{"compound": "aluminum", "space_group": "Fm3̄m, cubic", "system": "randomly distributed substitutional Br on Al sites, 5.8 defects per 100 lattice sites", "method": "r2SCAN on PBEsol geometries", "remark": "the lattice partly rebuilt itself on relaxing; a cell changed shape, which a film might not allow", "approximate Al share of the projected DOS at the Fermi level [%]": 91, "approximate Br share of the projected DOS at the Fermi level [%]": 9}
{"compound": "m-HfO₂ (001) slab in vacuum (P21/c, 6 cation layers)", "system": "p(2×1), clean surfaces, 1 substitutional Ba at Hf sites with 1 O vacancy per 53 Å² cell, dopants in the surface cation layer", "method": "LDA on r2SCAN+rVV10 geometries", "remark": "the same calculation in r2SCAN+rVV10 missed its lab check; includes a lasting rearrangement of the host", "E_seg for Ba from the film centre, negative if favourable [eV per Ba]": -4.211}